First-principles data

HSE06 run on monoclinic BiNi₂PTe₂ (space group No. 6) (remark: doubtful: it includes the strain energy of another functional's geometry) finished: mixing enthalpy with respect to P3m1 NiPTe and P3m1 NiBiTe = 7.279 meV per atom